First-principles data

TiPd3 (space group P63/mmc) | r2SCAN | plasma frequency 2.81 eV | rms Fermi velocity 2.84 ×10⁵ m/s | resistivity times mean free path 24.7 ×10⁻¹⁶ Ω m² | lowest plasma frequency 2.69 eV | highest plasma frequency 3.04 eV | resistivity times mean free path along best axis 15.7 ×10⁻¹⁶ Ω m²
MgPd6Ag5 (space group Cmmm) | r2SCAN | unscreened plasma energy of free electrons 6.06 eV | least unscreened plasma energy over polarisations 5.74 eV | plasmonic quality −ε1/ε2 at 633 nm 0.33 | sunlight absorbed by an opaque piece 35 % | daylight through a 10 nm film 32 % | width of hyperbolic range 0.00 eV
YSc2Fe (space group P4/mmm) | r2SCAN | volume 22.7 Å³ per atom
Hf4SiN3 (space group P63/mmc) | r2SCAN | bulk modulus 224 GPa
Ca3IrAl3Ge2 (space group P-62m) | r2SCAN | absorption of a small sphere in water (400 to 700 nm) 16 μm²/μm³ | absorption of a small sphere in water (700 to 1350 nm) 5.7 μm²/μm³
C10H16CuIN4S2 (space group C2/c) | r2SCAN | r2SCAN gap without the coupling 3.13 eV
Ga3Al5 (space group Cmmm) | r2SCAN | elastic constant (C11) 101 GPa | elastic constant (C12) 68.1 GPa | elastic constant (C13) 70.2 GPa | elastic constant (C22) 92.3 GPa | elastic constant (C23) 73.8 GPa | elastic constant (C33) 87.7 GPa
RbRa4F10 (space group I4/mmm) | r2SCAN | net spin moment (with spin-orbit coupling) 0.95 μB per formula unit
Hf2ZrNiRh2Al3 (space group Amm2) | r2SCAN | field gradient Vzz (Hf) 12.7 ×10²¹ V/m² | field gradient's asymmetry (Hf) 0.25 | quadrupole coupling size (Hf) 1034 MHz | highest NQR line (Hf) 220 MHz | field gradient Vzz (Zr) 4.87 ×10²¹ V/m² | field gradient's asymmetry (Zr) 0.44
In3NpBr7 (space group Cm) | r2SCAN+rVV10 | energy above hull 120 meV/atom | cohesive energy 3.23 eV/atom | density 5.08 g/cm³ | formation energy with spin-orbit coupling -1.110 eV/atom
Ra2MgWO6 (space group Fm-3m) | r2SCAN | nearest neighbours (W–O) 1.94 Å | nearest neighbours (Mg–O) 2.18 Å | nearest neighbours (Ra–O) 2.92 Å
Ti3Pd3Pt2 (space group Pmmm) | r2SCAN | volume 15.2 Å³ per atom
trigonal Cr2S3 | r2SCAN | electrons per atom (filled shells, Cr 3d) 4.7 | band centre from the valence band top (filled shells, Cr 3d) -2.24 eV | electrons per atom (filled shells, S 3p) 4.7 | band centre from the valence band top (filled shells, S 3p) -3.05 eV
cubic GdAlO3 | r2SCAN | shear modulus 153 GPa | Young's modulus 373 GPa | Poisson ratio 0.22 | density 7.58 g/cm³ | hydrostatic bulk modulus 222 GPa | universal anisotropy index 0.06 [measured: GdAlO3 (Pnma): bulk modulus 203 GPa; GdAlO3 (perovskite, Pnma): shear modulus 120 GPa (isotropic aggregate), density 7.4 g/cm³ (theoretical full density)]
Rb3BaBi(P2O7)2 (space group P21) | r2SCAN+SOC | valence spin splitting 0.00 meV | conduction spin splitting 76 meV | conduction spin splitting coefficient α 0.25 eV Å
C8H10CdCl2N4 (space group Pc) | r2SCAN+rVV10 | energy above hull 193 meV/atom | cohesive energy 4.54 eV/atom | density 2.05 g/cm³
CoAu2F8 (space group C2/m) | r2SCAN+U+rVV10 | shear modulus 23.8 GPa | Young's modulus 64.5 GPa | Poisson ratio 0.35 | density 7.11 g/cm³ | hydrostatic bulk modulus 65.4 GPa | universal anisotropy index 4.8
Ba4GeN4 (space group P-1) | r2SCAN | electron density of states mass 1.5 m_e | effective density of conduction states at 300 K 4.6e+19 per cm³ | distance to the next conduction band 0.09 eV | hole mass 2.8 m_e | hole density of states mass 4.8 m_e | effective density of valence states at 300 K 2.6e+20 per cm³
Sc4NbZn5 (space group P4/mmm) | r2SCAN | interband ε2 (3 eV) 14 | interband ε2 (5 eV) 6.8
SrCeEuNbO6 (space group P-1) | r2SCAN+U | magnetisation 0.63 T
Sr3CuMnO6 (space group C2/c) | r2SCAN+U | elastic constant (C11) 186 GPa | elastic constant (C12) 69.3 GPa | elastic constant (C13) 79.7 GPa | elastic constant (C22) 189 GPa | elastic constant (C23) 61.9 GPa | elastic constant (C33) 210 GPa
HfZrZn3 (space group Cmcm) | r2SCAN | interband ε2 (0.5 eV) 56 | interband ε2 (0.75 eV) 37 | interband ε2 (1 eV) 25 | interband ε2 (1.25 eV) 18 | interband ε2 (1.5 eV) 18 | interband ε2 (2 eV) 13
Cu2CdSnSe2S2 (space group C2) | r2SCAN | hole mass (at 12° from the normal to the ab plane) 0.75 m_e | hole mass (along b) 0.87 m_e | hole mass (at 12° from a) 1.1 m_e
Cs4AgAuBr2 (space group I4/mmm) | r2SCAN+rVV10 | energy above hull 115 meV/atom | cohesive energy 2.63 eV/atom | density 4.35 g/cm³ | formation energy with spin-orbit coupling -0.981 eV/atom